Relaxed structures from a DFT study of a free-standing 1 nm diameter [0001] nanowire of TaSi2 (P6222); 36 atoms per repeat

They can include metastable forms, forms that only their symmetry keeps from distorting, and reference structures, such as a clean host or a free molecule. Many lattices were held, and may come from another functional.

A wire (24 Si and 12 Ta atoms), relaxed in PBEsol:
36
Lattice="6.5561 0 0 0 20.7 0 0 -10.35 17.9267" pbc="T F F"
Si 1.419 6.181 4.738
Si 3.334 4.411 4.942
Ta 5.454 5.942 4.929
Si 5.409 3.178 5.834
Si 5.096 8.311 5.925
Ta 1.067 8.24 6.274
Ta 3.159 2.186 6.413
Ta 1.065 4.244 6.521
Ta 3.254 6.55 6.577
Si 5.142 0.811 7.115
Si 5.447 5.399 7.377
Si 3.227 9.062 7.515
Si 0.928 1.712 7.666
Si 3.222 4.27 7.927
Si 1.101 6.434 8.036
Ta 5.496 7.797 8.509
Ta 5.401 3.119 8.62
Si 3.262 1.703 9.043
Si 1.137 8.911 9.096
Si 1.105 4.194 9.241
Si 3.318 6.532 9.227
Si 5.607 0.578 9.42
Si 5.494 5.463 9.928
Ta 3.383 8.924 10.168
Ta 1.03 1.854 10.381
Ta 3.318 4.233 10.615
Ta 1.173 6.533 10.678
Si 5.498 8.029 11.174
Si 5.537 2.955 11.325
Si 3.446 6.749 11.998
Si 1.062 4.136 12.051
Si 1.989 8.692 12.19
Si 2.486 2.232 12.399
Ta 5.55 5.489 12.535
Si 0.19 7.666 13.099
Si 4.094 3.579 13.196

A wire (24 Si and 12 Ta atoms), relaxed in PBEsol:
36
Lattice="6.5561 0 0 0 20.7 0 0 -10.35 17.9267" pbc="T F F"
Si 1.459 6.211 4.695
Si 3.334 4.481 4.88
Ta 5.491 5.986 4.981
Si 5.427 3.185 5.809
Si 5.097 8.353 5.932
Ta 3.168 2.262 6.307
Ta 1.065 8.218 6.27
Ta 1.055 4.277 6.487
Ta 3.278 6.552 6.579
Si 5.442 5.348 7.414
Si 4.588 0.652 7.52
Si 3.222 9.059 7.523
Si 1.073 1.847 7.621
Si 3.237 4.266 7.924
Si 1.114 6.431 8.039
Ta 5.501 7.769 8.503
Ta 5.393 3.021 8.66
Si 6.374 0.341 8.868
Si 3.128 1.774 9.125
Si 1.129 8.902 9.109
Si 1.076 4.201 9.236
Si 3.32 6.53 9.23
Si 5.481 5.425 9.943
Ta 3.388 8.931 10.158
Ta 1.009 1.92 10.478
Ta 3.278 4.23 10.6
Ta 1.163 6.515 10.677
Si 5.483 8.001 11.175
Si 5.483 2.977 11.443
Si 3.428 6.736 11.99
Si 1.073 4.127 12.107
Si 1.968 8.686 12.159
Si 2.627 2.166 12.341
Ta 5.547 5.491 12.54
Si 0.181 7.674 13.102
Si 3.929 3.754 13.257

A wire (24 Si and 12 Ta atoms), relaxed in r2SCAN:
36
Lattice="6.5561 0 0 0 20.7 0 0 -10.35 17.9267" pbc="T F F"
Si 1.477 6.211 4.668
Si 3.35 4.49 4.83
Ta 5.504 6.001 4.979
Si 5.455 3.196 5.76
Si 5.079 8.377 5.919
Ta 3.216 2.271 6.295
Ta 1.052 8.213 6.256
Ta 1.072 4.288 6.484
Ta 3.278 6.544 6.592
Si 5.447 5.337 7.413
Si 3.206 9.097 7.49
Si 4.546 0.598 7.572
Si 1.124 1.842 7.605
Si 3.245 4.265 7.946
Si 1.109 6.437 8.048
Ta 5.484 7.765 8.492
Ta 5.41 3.011 8.635
Si 6.419 0.342 8.802
Si 3.153 1.737 9.13
Si 1.101 8.939 9.076
Si 1.084 4.204 9.243
Si 3.311 6.511 9.243
Si 5.472 5.419 9.944
Ta 3.34 8.938 10.144
Ta 1.038 1.881 10.465
Ta 3.278 4.207 10.641
Ta 1.146 6.542 10.673
Si 5.432 8.018 11.171
Si 5.532 2.934 11.402
Si 3.403 6.749 12.024
Si 1.024 4.183 12.123
Si 2.01 8.669 12.231
Si 2.402 2.314 12.526
Ta 5.519 5.522 12.567
Si 0.137 7.73 13.068
Si 4.154 3.52 13.222
